monoclinic ZrO2 (#14), H–N defect pair (H_i–N_O), lowest-energy configuration for each charge state by hybrid DFT (HSE06) (remark: the pair may not be bound; its two charges lie on unlike sites or axes; not checked against measurements) => (0/2-) charge transition level above the VBM 4.50 eV, pressure coefficient of the (0/-2) transition level relative to the valence band maximum 10 meV/GPa, pressure coefficient of the (0/-2) transition level relative to the conduction band, as depth below the CBM -14 meV/GPa
Si:Ge (Fd-3m, 3.12 at.% substitutional, N_Ge = 1.5×10²¹ cm⁻³), periodic charge-neutral doping, pristine r2SCAN lattice constants, SOC not included by LAK on r²SCAN geometries (remark: not checked against measurements) => number of free carriers per dopant atom in the host bands 0.00
2×1-reconstructed Si(001), otherwise H-terminated, reaction GaCl3(g) → GaCl2* + Cl* (dissociative adsorption; GaCl2 goes to the Ge atom and Cl to the Si atom) at neighbouring atoms of two dimers in one row (bare Si and bare Ge), 2.36 nm² supercell by r²SCAN+rVV10 (remark: not checked against measurements) => energy of reaction, from isolated reactants to product -2.85 eV
I in place of one Pd atom 2.3 Å below the Pd(111) surface by rev-vdW-DF2 => Δz of I from the topmost clean-surface atoms (positive outward) -2.02 Å, distance of I from the ideal lattice position 0.24 Å, I–Pd nearest-neighbour distance 2.72 Å, q_Bader(I) 0.46 e, maximum displacement of the host atoms 0.17 Å